First-principles data

formula  case  theory  remark  result
an isolated pair of neutral Zn and Tc atoms  lowest electronic state found, head-on collision, by centre-of-mass energy  scalar-relativistic r²SCAN  not checked against measurements; r2SCAN's free Tc atom has a configuration that isn't the lowest in CCSD(T)  distance of closest approach (at 1 eV) 2.001 Å; distance of closest approach (at 3 eV) 1.823 Å; distance of closest approach (at 10 eV) 1.585 Å; distance of closest approach (at 30 eV) 1.340 Å; distance of closest approach (at 100 eV) 1.063 Å
single gas-phase pair of neutral Ni and Y atoms  lowest state found, impact parameter b = 0, vs. Ecm  scalar-relativistic MP2  not checked against measurements; less sure, as one determinant describes the pair poorly  distance of closest approach (at 100 eV) 1.003 Å
single gas-phase pair of neutral Ga and I atoms  lowest state found, impact parameter b = 0, vs. Ecm  scalar-relativistic ωB97M-V  not checked against measurements  distance of closest approach (at 1 eV) 1.900 Å; distance of closest approach (at 3 eV) 1.821 Å; distance of closest approach (at 10 eV) 1.648 Å; distance of closest approach (at 30 eV) 1.418 Å; distance of closest approach (at 100 eV) 1.133 Å; distance of closest approach (at 300 eV) 0.894 Å
an isolated pair of neutral Ge and Ta atoms  lowest electronic state found, head-on collision, by centre-of-mass energy  scalar-relativistic MP2  not checked against measurements; lacks spin-orbit coupling, which matters here  distance of closest approach (at 1 eV) 1.819 Å; distance of closest approach (at 3 eV) 1.745 Å; distance of closest approach (at 10 eV) 1.595 Å; distance of closest approach (at 30 eV) 1.382 Å; distance of closest approach (at 100 eV) 1.120 Å
single gas-phase pair of neutral Li and Cs atoms  lowest state found, impact parameter b = 0, vs. Ecm  scalar-relativistic LDA  not checked against measurements  distance of closest approach (at 1000 eV) 0.344 Å; distance of closest approach (at 3000 eV) 0.2092 Å
single gas-phase pair of neutral Kr and Ta atoms  lowest state found, impact parameter b = 0, vs. Ecm  scalar-relativistic LDA  not checked against measurements; lacks spin-orbit coupling, which matters here  distance of closest approach (at 1 eV) 2.214 Å; distance of closest approach (at 3 eV) 2.007 Å; distance of closest approach (at 10 eV) 1.742 Å; distance of closest approach (at 30 eV) 1.475 Å; distance of closest approach (at 100 eV) 1.179 Å
single gas-phase pair of neutral Ar and Ba atoms  lowest state found, impact parameter b = 0, vs. Ecm  scalar-relativistic ωB97M-V  not checked against measurements  distance of closest approach (at 1 eV) 2.582 Å; distance of closest approach (at 3 eV) 2.251 Å; distance of closest approach (at 10 eV) 1.886 Å; distance of closest approach (at 30 eV) 1.544 Å; distance of closest approach (at 100 eV) 1.181 Å; distance of closest approach (at 300 eV) 0.873 Å
an isolated pair of neutral Ni and Rb atoms  lowest electronic state found, head-on collision, by centre-of-mass energy  scalar-relativistic r²SCAN  not checked against measurements  distance of closest approach (at 1000 eV) 0.588 Å; distance of closest approach (at 3000 eV) 0.4082 Å
an isolated pair of neutral Ca and Ti atoms  lowest electronic state found, head-on collision, by centre-of-mass energy  scalar-relativistic Hartree-Fock  not checked against measurements  distance of closest approach (at 3 eV) 2.199 Å; distance of closest approach (at 10 eV) 1.643 Å; distance of closest approach (at 30 eV) 1.298 Å; distance of closest approach (at 100 eV) 0.963 Å; distance of closest approach (at 300 eV) 0.716 Å; distance of closest approach (at 1000 eV) 0.4839 Å
single gas-phase pair of neutral Y and Bi atoms  lowest state found, impact parameter b = 0, vs. Ecm  scalar-relativistic PBE0  not checked against measurements; lacks spin-orbit coupling, which matters here  distance of closest approach (at 1 eV) 2.174 Å; distance of closest approach (at 3 eV) 2.072 Å; distance of closest approach (at 10 eV) 1.865 Å; distance of closest approach (at 30 eV) 1.599 Å; distance of closest approach (at 100 eV) 1.276 Å
an isolated pair of neutral Cl and Hg atoms  lowest electronic state found, head-on collision, by centre-of-mass energy  scalar-relativistic ωB97M-V  not checked against measurements  distance of closest approach (at 1000 eV) 0.615 Å; distance of closest approach (at 3000 eV) 0.4308 Å
single gas-phase pair of neutral Ni and I atoms  lowest state found, impact parameter b = 0, vs. Ecm  scalar-relativistic ωB97M-V  not checked against measurements  distance of closest approach (at 1 eV) 1.809 Å; distance of closest approach (at 3 eV) 1.728 Å; distance of closest approach (at 10 eV) 1.564 Å; distance of closest approach (at 30 eV) 1.353 Å; distance of closest approach (at 100 eV) 1.093 Å; distance of closest approach (at 300 eV) 0.870 Å
single gas-phase pair of neutral Sc and Re atoms  lowest state found, impact parameter b = 0, vs. Ecm  scalar-relativistic PBE0  not checked against measurements  distance of closest approach (at 300 eV) 0.840 Å; distance of closest approach (at 1000 eV) 0.620 Å; distance of closest approach (at 3000 eV) 0.4424 Å
an isolated pair of neutral H and La atoms  lowest electronic state found, head-on collision, by centre-of-mass energy  scalar-relativistic CCSD(T)  not checked against measurements; less sure, as one determinant describes the pair poorly  distance of closest approach (at 3000 eV) 0.116 Å
single gas-phase pair of neutral Rh and Pb atoms  lowest state found, impact parameter b = 0, vs. Ecm  scalar-relativistic MP2  not checked against measurements; lacks spin-orbit coupling, which matters here; far from CCSD(T), as second order isn't enough  distance of closest approach (at 1 eV) 1.887 Å; distance of closest approach (at 3 eV) 1.831 Å; distance of closest approach (at 10 eV) 1.699 Å
single gas-phase pair of neutral Ca and Cu atoms  lowest state found, impact parameter b = 0, vs. Ecm  scalar-relativistic CCSD(T)  not checked against measurements  distance of closest approach (at 1 eV) 1.919 Å; distance of closest approach (at 3 eV) 1.732 Å; distance of closest approach (at 10 eV) 1.455 Å; distance of closest approach (at 30 eV) 1.202 Å; distance of closest approach (at 100 eV) 0.932 Å; distance of closest approach (at 300 eV) 0.707 Å
an isolated pair of neutral Mg and As atoms  lowest electronic state found, head-on collision, by centre-of-mass energy  scalar-relativistic CCSD(T)  not checked against measurements  distance of closest approach (at 1000 eV) 0.4617 Å; distance of closest approach (at 3000 eV) 0.3054 Å
an isolated pair of neutral Cl and Y atoms  lowest electronic state found, head-on collision, by centre-of-mass energy  scalar-relativistic r²SCAN  not checked against measurements  distance of closest approach (at 1 eV) 1.767 Å; distance of closest approach (at 3 eV) 1.706 Å; distance of closest approach (at 10 eV) 1.563 Å; distance of closest approach (at 30 eV) 1.349 Å; distance of closest approach (at 100 eV) 1.055 Å; distance of closest approach (at 300 eV) 0.794 Å
single gas-phase pair of neutral P and Re atoms  lowest state found, impact parameter b = 0, vs. Ecm  scalar-relativistic r²SCAN  not checked against measurements  distance of closest approach (at 1000 eV) 0.574 Å; distance of closest approach (at 3000 eV) 0.4042 Å
single gas-phase pair of neutral In and Hf atoms  lowest state found, impact parameter b = 0, vs. Ecm  scalar-relativistic ωB97M-V  not checked against measurements; lacks spin-orbit coupling, which matters here  distance of closest approach (at 1 eV) 2.218 Å; distance of closest approach (at 3 eV) 2.062 Å; distance of closest approach (at 10 eV) 1.808 Å; distance of closest approach (at 30 eV) 1.535 Å; distance of closest approach (at 100 eV) 1.228 Å
an isolated pair of neutral Cl and Te atoms  lowest electronic state found, head-on collision, by centre-of-mass energy  scalar-relativistic Hartree-Fock  not checked against measurements  distance of closest approach (at 1 eV) 1.929 Å; distance of closest approach (at 3 eV) 1.830 Å; distance of closest approach (at 10 eV) 1.645 Å; distance of closest approach (at 30 eV) 1.420 Å; distance of closest approach (at 100 eV) 1.123 Å; distance of closest approach (at 300 eV) 0.840 Å
an isolated pair of neutral Si and Ga atoms  lowest electronic state found, head-on collision, by centre-of-mass energy  scalar-relativistic MP2  not checked against measurements  distance of closest approach (at 1 eV) 1.747 Å; distance of closest approach (at 3 eV) 1.638 Å; distance of closest approach (at 10 eV) 1.434 Å; distance of closest approach (at 30 eV) 1.183 Å; distance of closest approach (at 100 eV) 0.902 Å; distance of closest approach (at 1000 eV) 0.4728 Å
single gas-phase pair of neutral Mg and Br atoms  lowest state found, impact parameter b = 0, vs. Ecm  scalar-relativistic ωB97M-V  not checked against measurements  distance of closest approach (at 3000 eV) 0.3121 Å
an isolated pair of neutral Sr and Sb atoms  lowest electronic state found, head-on collision, by centre-of-mass energy  scalar-relativistic LDA  not checked against measurements  distance of closest approach (at 1000 eV) 0.695 Å; distance of closest approach (at 3000 eV) 0.4882 Å
single gas-phase pair of neutral Ag and Re atoms  lowest state found, impact parameter b = 0, vs. Ecm  scalar-relativistic CCSD(T)  not checked against measurements; lacks spin-orbit coupling, which matters here  distance of closest approach (at 1 eV) 2.147 Å; distance of closest approach (at 3 eV) 1.995 Å; distance of closest approach (at 10 eV) 1.758 Å; distance of closest approach (at 30 eV) 1.492 Å; distance of closest approach (at 100 eV) 1.207 Å
an isolated pair of neutral Mn and Ni atoms  lowest electronic state found, head-on collision, by centre-of-mass energy  scalar-relativistic LDA  not checked against measurements  distance of closest approach (at 1 eV) 1.509 Å; distance of closest approach (at 3 eV) 1.446 Å; distance of closest approach (at 10 eV) 1.311 Å; distance of closest approach (at 30 eV) 1.129 Å; distance of closest approach (at 100 eV) 0.912 Å; distance of closest approach (at 300 eV) 0.710 Å
single gas-phase pair of neutral Ir and Au atoms  lowest state found, impact parameter b = 0, vs. Ecm  scalar-relativistic MP2  not checked against measurements; lacks spin-orbit coupling, which matters here; less sure, as one determinant describes the pair poorly  distance of closest approach (at 1 eV) 1.974 Å; distance of closest approach (at 3 eV) 1.891 Å; distance of closest approach (at 10 eV) 1.725 Å; distance of closest approach (at 30 eV) 1.515 Å
single gas-phase pair of neutral Mn and Ga atoms  lowest state found, impact parameter b = 0, vs. Ecm  scalar-relativistic r²SCAN  not checked against measurements  distance of closest approach (at 1000 eV) 0.532 Å; distance of closest approach (at 3000 eV) 0.3777 Å
an isolated pair of neutral Ru and Cs atoms  lowest electronic state found, head-on collision, by centre-of-mass energy  scalar-relativistic CCSD(T)  not checked against measurements  distance of closest approach (at 1 eV) 2.029 Å; distance of closest approach (at 3 eV) 1.911 Å; distance of closest approach (at 10 eV) 1.719 Å; distance of closest approach (at 30 eV) 1.500 Å; distance of closest approach (at 100 eV) 1.230 Å; distance of closest approach (at 300 eV) 0.981 Å
single gas-phase pair of neutral H and Zr atoms  lowest state found, impact parameter b = 0, vs. Ecm  scalar-relativistic PBE0  not checked against measurements  distance of closest approach (at 1 eV) 1.243 Å; distance of closest approach (at 3 eV) 1.150 Å; distance of closest approach (at 10 eV) 0.965 Å; distance of closest approach (at 30 eV) 0.750 Å; distance of closest approach (at 100 eV) 0.519 Å; distance of closest approach (at 300 eV) 0.3301 Å
single gas-phase pair of neutral N and Sn atoms  lowest state found, impact parameter b = 0, vs. Ecm  scalar-relativistic LDA  not checked against measurements  distance of closest approach (at 1000 eV) 0.4475 Å; distance of closest approach (at 3000 eV) 0.2867 Å
single gas-phase pair of neutral In and Pb atoms  lowest state found, impact parameter b = 0, vs. Ecm  scalar-relativistic MP2  not checked against measurements  distance of closest approach (at 300 eV) 1.034 Å